1. InSnTe (R-3m): SevenNet-l3i5+D3(BJ) (machine-learned potential) volume 35.2 Å³ per atom
2. VZnGa2 (I-4m2): PET-MAD-S 1.6 (machine-learned potential) volume 14.1 Å³ per atom